Computed values

MACE-MPA-0 (machine-learned potential) gives tetragonal ZrZnGa2 (P4/mmm) a shear modulus (Hill average) of 67.82 GPa, a Young's modulus (Hill average) of 170.8 GPa, an elastic constant C11 of 192.2 GPa, an elastic constant C12 of 77.36 GPa, an elastic constant C13 of 80.07 GPa and an elastic constant C33 of 204.2 GPa.

PET-OMAD-S (machine-learned potential) predicts that Ti2Nb2CN3 (P4mm) has a shear modulus (Hill average) of 160.1 GPa, a Young's modulus (Hill average) of 403.2 GPa, an elastic constant C11 of 468.8 GPa, an elastic constant C12 of 235.6 GPa, an elastic constant C13 of 126.0 GPa and an elastic constant C33 of 597.9 GPa.

SevenNet-0 (machine-learned potential) gives rhombohedral Ti3Cr2 (R-3m) (remark: doubtful: it relaxed to a cell whose proportions differ from the given one's by over 8%) a shear modulus (Hill average) of 22.17 GPa, a Young's modulus (Hill average) of 62.82 GPa, an elastic constant C11 of 169.0 GPa, an elastic constant C12 of 128.9 GPa, an elastic constant C13 of 85.60 GPa and an elastic constant C33 of 196.1 GPa.

GGA-PBEsol gives monoclinic Sc2SnSe2S2 (Cm) a shear modulus (Hill average) of 25.92 GPa, a Young's modulus (Hill average) of 66.48 GPa, a highest zone-centre vibration of the computed cell of 313.8 cm⁻¹, an energy of mixing from Sc2SnSe4 and Sc2SnS4 in the C2/m structure of 0.295 meV/atom, a Poisson's ratio (Hill average) of 0.282 and a longitudinal speed of sound in a polycrystal of 4.487 km/s.

GGA-PBEsol gives monoclinic Ba5SeS3Te (Cm) a shear modulus (Hill average) of 23.03 GPa, a Young's modulus (Hill average) of 58.20 GPa, a Poisson's ratio (Hill average) of 0.264, a longitudinal speed of sound in a polycrystal of 3.877 km/s and a transverse speed of sound in a polycrystal of 2.196 km/s.

GGA-PBEsol gives tetragonal ordered HgSe0.25Te0.75 (P-4m2) a shear modulus (Hill average) of 13.85 GPa, a Young's modulus (Hill average) of 37.61 GPa, an elastic constant C11 of 68.13 GPa, an elastic constant C12 of 26.13 GPa, an elastic constant C13 of 38.73 GPa and an elastic constant C33 of 53.39 GPa.

PET-OMat-S (machine-learned potential) gives tetragonal Cs2NbF4 (I4/mmm) a shear modulus (Hill average) of 11.59 GPa, a Young's modulus (Hill average) of 30.96 GPa, a highest zone-centre vibration of the computed cell of 473.1 cm⁻¹ and a Poisson's ratio (Hill average) of 0.336.

MACE-MPA-0 (machine-learned potential) predicts that triclinic Cu2CdSnS2TeSe (P1) has a shear modulus (Hill average) of 17.97 GPa, a Young's modulus (Hill average) of 48.17 GPa, a highest zone-centre vibration of the computed cell of 285.9 cm⁻¹, an energy of mixing from Cu2CdSnS2Se2 and Cu2CdSnS2Te2 in the C2 structure of 5.411 meV/atom, a Poisson's ratio (Hill average) of 0.340 and a longitudinal speed of sound in a polycrystal of 3.754 km/s.

MACE-MPA-0 (machine-learned potential) gives NiPtPd8Bi2 (C2/m) a shear modulus (Hill average) of 32.47 GPa, a Young's modulus (Hill average) of 90.65 GPa, a highest zone-centre vibration of the computed cell of 184.6 cm⁻¹, an energy of mixing from PtPd4Bi and NiPd4Bi in the C2/m structure of -0.522 meV/atom, a Poisson's ratio (Hill average) of 0.396 and a longitudinal speed of sound in a polycrystal of 3.844 km/s.

PET-MAD-S 1.6 (machine-learned potential) predicts that orthorhombic VNbN2 (Pmm2) has a shear modulus (Hill average) of 224.0 GPa, a Young's modulus (Hill average) of 527.5 GPa, a Poisson's ratio (Hill average) of 0.177, a longitudinal speed of sound in a polycrystal of 8.847 km/s, a transverse speed of sound in a polycrystal of 5.540 km/s and an elastic Debye temperature of 849.6 K.

GGA-PBEsol gives triclinic Sc4In3GaO12 (P-1) a shear modulus (Hill average) of 60.58 GPa, a Young's modulus (Hill average) of 161.9 GPa, a Poisson's ratio (Hill average) of 0.337, a longitudinal speed of sound in a polycrystal of 6.554 km/s and a transverse speed of sound in a polycrystal of 3.253 km/s.

PET-OMAD-S (machine-learned potential) gives rhombohedral AgBiSTe (R3m) a shear modulus (Hill average) of 24.63 GPa, a Young's modulus (Hill average) of 64.66 GPa, an elastic constant C11 of 93.25 GPa, an elastic constant C12 of 44.92 GPa, an elastic constant C13 of 41.06 GPa and an elastic constant C33 of 79.83 GPa.